[DFT (r2SCAN)] SrScZn17 [No. 160]: real part ε1 of the complex permittivity for 633 nm light = -0.17, optical dielectric constant (imaginary part, 633 nm) = 29
[DFT (r2SCAN)] Mg14ZnSn [Amm2]: real part ε1 of the complex permittivity for 633 nm light = -33, optical dielectric constant (imaginary part, 633 nm) = 14
[DFT (r2SCAN)] PdCu5Si2 [No. 71]: real part ε1 of the complex permittivity for 633 nm light = -8.9, optical dielectric constant (imaginary part, 633 nm) = 14
[DFT (r2SCAN)] MgGa5O8 [No. 216]: real part ε1 of the complex permittivity for 633 nm light = 0.00, optical dielectric constant (imaginary part, 633 nm) = 1.8
[DFT (r2SCAN)] LaPd5Au2 [I4/mmm]: real part ε1 of the complex permittivity for 633 nm light = -2.7, optical dielectric constant (imaginary part, 633 nm) = 24
[DFT (r2SCAN)] LiMgPdSb [No. 216]: real part ε1 of the complex permittivity for 633 nm light = 18, optical dielectric constant (imaginary part, 633 nm) = 13
[DFT (r2SCAN)] Sc6RuIr5 [No. 65]: real part ε1 of the complex permittivity for 633 nm light = -9.1, optical dielectric constant (imaginary part, 633 nm) = 13
[DFT (r2SCAN)] MgPd2Zn2 [No. 127]: real part ε1 of the complex permittivity for 633 nm light = -8.7, optical dielectric constant (imaginary part, 633 nm) = 15
[DFT (r2SCAN)] ScAlSi2 [I-4m2]: real part ε1 of the complex permittivity for 633 nm light = 2.3, optical dielectric constant (imaginary part, 633 nm) = 40
[DFT (r2SCAN)] LaIrSn2 [No. 63]: real part ε1 of the complex permittivity for 633 nm light = 3.6, optical dielectric constant (imaginary part, 633 nm) = 19
[DFT (r2SCAN)] TiNb5Mn6 [Immm]: real part ε1 of the complex permittivity for 633 nm light = 21, optical dielectric constant (imaginary part, 633 nm) = 46
[DFT (r2SCAN)] NbPd2Pt3 [No. 11]: real part ε1 of the complex permittivity for 633 nm light = 0.42, optical dielectric constant (imaginary part, 633 nm) = 40
[DFT (r2SCAN)] Co2NiAl4 [R-3m]: real part ε1 of the complex permittivity for 633 nm light = -4.9, optical dielectric constant (imaginary part, 633 nm) = 13
[DFT (r2SCAN)] LaCu4As3 [No. 123]: real part ε1 of the complex permittivity for 633 nm light = -1.3, optical dielectric constant (imaginary part, 633 nm) = 9.9
[DFT (r2SCAN)] Y4PtZn2Al [No. 166]: real part ε1 of the complex permittivity for 633 nm light = 0.79, optical dielectric constant (imaginary part, 633 nm) = 16
[DFT (r2SCAN)] Sc6As2P3Te [C2/m]: real part ε1 of the complex permittivity for 633 nm light = 9.9, optical dielectric constant (imaginary part, 633 nm) = 12